Compound  Symmetry  System  Functional  Result
Y2SSe2  Cmcm  Te substituting for S, 1 in 6  r2SCAN  lattice parameter a 3.965 Å; b-axis lattice constant 13.12 Å; c 9.744 Å; mean dopant-site bond length (CN = 4) 2.938 Å; volume change per atom 2.424 %
HfRhPtIn  -  (100)-oriented slab, about 8 Å thick, with Ga for the outermost In  PBEsol  density of electronic states g(E) within roughly 0.2 eV on either side of the Fermi level 0.548 states/eV per atom
La2RuSi(11-20) surface  R3m  8.4 Å film  optB88-vdW  WF 3.33 eV
Zr2NiAsP(11-20) surface  P63/mmc  7.6 Å film  r²SCAN+rVV10  density of electronic states g(E) within roughly 0.2 eV on either side of the Fermi level 0.638 states/eV per atom